Formula; Space group; System; Method; Remark; Result; measured
ordered Na0.5Li0.5Ba0.5Ca2.5N; Amm2; -; DFT-PBE; -; density of states N(E) averaged over approximately E_F ± 0.4 eV 0.600 states/eV per atom; -
InN3ScY; P3m1; neutral Sc_{In}, 24-atom cell, chemical potentials of the pure elements; DFT-PBEsol; -; formation energy -4.18 eV; -
Si2SnGe; Pmm2; neutral Ge-on-Sn antisite (site 2 of 2), 24-atom cell; DFT-PBEsol; -; "mean outward relaxation of the nearest neighbours around the defect -0.132 Å; maximum change in position of a host atom 0.139 Å"; -
ordered In0.75Ga0.25N; Pm; Si_{N} (site 4 of 4), x_Si = 12.5%; DFT (LDA); -; "cell length a 5.758 Å; lattice parameter b 3.378 Å; length of lattice vector c 6.216 Å; ⟨d⟩ from the doped site to its 4 NNs 2.391 Å; ΔV_atom/V_atom 7.710 %"; -
ordered In0.2Ga0.8As0.8P0.2; I-4; -; DFT-PBEsol; -; cell volume per atom 23.1 A^3/atom; -
O8Ti3W; Cmmm; Ta_{Ti} (site 1 of 2), site fraction 1/6; PET-MAD-S 1.6 (machine-learned potential); -; substitution energy 0.99 eV; -
PtRb2S2; Immm; Au_{Pt}, x_Au = 14.3%; DFT-PBE; -; "cell length a 3.713 Å; lattice parameter b 7.396 Å; length of lattice vector c 10.01 Å; ⟨d⟩ from the doped site to its 4 NNs 2.531 Å; ΔV_atom/V_atom 0.998 %"; -
tetragonal perovskite O3PbTi; -; neutral Ti_{Pb}, 30-atom cell, chemical potentials of the pure elements; DFT-PBEsol; -; formation energy -1.44 eV; -
NiPtSi2; Pmc2_1; -; DFT-PBEsol; -; density of states N(E) averaged over approximately E_F ± 0.2 eV 0.229 states/eV per atom; -
ordered ZnS0.5Se0.25Te0.25; Cm; (0 1 0) facet, film 6.1 angstroms in thickness; HSE06@PBE; -; computed energy band gap 2.98 eV; -
C6Si5Sn; P3m1; P_{C} (site 2 of 6), site fraction 1/24; DFT-PBEsol; -; substitution energy 1.74 eV; -
ordered Hf0.5Zr0.5N; P-6m2; (11-20) facet, film 6.3 angstroms in thickness; DFT-PBEsol; -; density of states N(E) averaged over approximately E_F ± 0.2 eV 0.584 states/eV per atom; -
HfN6Ti3Zr2; C2/m; (1 0 0) facet, film 14.0 angstroms in thickness; PET-OMAD-S (machine-learned potential); -; surface energy γ 2.70 J m-2; -
Ni12PdPt2; C2/m; -; DFT-PBE; -; "density of states N(E) averaged over approximately E_F ± 0.4 eV 1.515 states/eV per atom; spin polarization P close to the Fermi level -65.70 %; highest spin moment of any atom 0.752 μB; ΔE_mix vs. R-3m PdNi4 and R-3m PtNi4 -1.906 meV atom⁻¹"; -
bct Sn; I4/mmm; (1 0 0) facet, film 10.9 angstroms in thickness; MACE-MPA-0 (machine-learned potential); doubtful; surface energy γ 0.32 J m-2; Sn (phase not stated): mean surface energy = 0.685 J/m² (at high temperature, zero creep)
Fe2Ni9Pt; P4/mmm; -; DFT-PBE; -; "density of states N(E) averaged over approximately E_F ± 0.4 eV 1.092 states/eV per atom; spin polarization P close to the Fermi level -54.36 %; highest spin moment of any atom 2.894 μB"; -